DFT results

substitutional Ge at a site 4.6 Å below the W(100) surface
functional: RPBE on rescaled rev-vdW-DF2 geometries
remark: the same calculation in rev-vdW-DF2 missed its lab check on pure metals
formation energy of substitutional Ge on the W site (referenced to the elemental solids): 1.55 eV